DFT results

initially adsorbate-free Mo(110) slab with S added at an areal density of 1.2 nm⁻², recoil ejection of S from the surface, outward normal impulse on an outermost sulfur atom bound to the surface via 4 molybdenum neighbors, 0.84 nm² simulation cell at 0 K by PBEsol on r2SCAN geometries (remark: the same calculation in r2SCAN missed its lab check on differences between elements' cohesive energies) -> neutral S removal energy at frozen geometry 6.77 eV
a single Mn adatom at a B step (with a triangular microfacet) of Re(0001) by r2SCAN+rVV10 -> distance to the nearest Re atom at the step's foot 2.64 Å, net Bader charge at the bottom of the step 0.55 e, magnitude of the Hirshfeld-partitioned spin moment at the step foot 4.30 μ_B